Computed values

| Compound | Symmetry | Functional | Result |
|---|---|---|---|
| As₂PtY₂ | R-3m | DFT-r2SCAN | ρ 7.82 g/cm^3; formation energy with respect to competing phases 17 meV/atom; cohesive energy Ec 5.47 eV/atom; DOS at the Fermi level 0.19 per eV per atom |
| AsCaNa | P4/nmm | DFT-r2SCAN | modulus of rigidity 30 GPa; modulus of elasticity in tension 73 GPa |
| Mg₄O₅Sn | R-3m | r2SCAN+rVV10 | volume 10.8 Å³ per atom |
| Mo₂Sc | P4/nmm | DFT-r2SCAN | formation energy per atom 0.02 eV/atom |
| Si3O4 | P2 | DFT-r2SCAN | ρ 2.49 g/cm^3; formation energy with respect to competing phases 73 meV/atom; cohesive energy Ec 6.14 eV/atom |
| BiGaO₂ | P-1 | r2SCAN+rVV10 | ρ 8.10 g/cm^3; formation energy with respect to competing phases 93 meV/atom; cohesive energy Ec 4.36 eV/atom; DOS at the Fermi level 0.06 per eV per atom |
| lithium borocarbide | F-43m | DFT-r2SCAN | ρ 2.63 g/cm^3; formation energy with respect to competing phases 614 meV/atom; cohesive energy Ec 4.96 eV/atom |
| trigonal magnesium arsenide | - | diffusion Monte Carlo on cohesion (with LDA's fixed nodes) | DMC cohesive energy 2.84 eV/atom |
| Ba3RuO5 | P21/m | DFT-r2SCAN | formation energy per atom -2.39 eV/atom |
| CaNaSb | Pnma | the relaxation of a second structure type (r2SCAN) | calculated Kohn–Sham gap of the ZrBeSi-type polymorph relative to the original structure -1.25 eV; change in volume ΔV/V0 upon adopting the ZrBeSi prototype structure -10.3 % |
| LaMgN₃Ni | P4/nmm | DFT-r2SCAN | formation energy per atom -0.51 eV/atom |
| BrO₆Si₃ | C2/m | DD-RSH-CAM with spin-orbit coupling | calculated band gap 5.87 eV |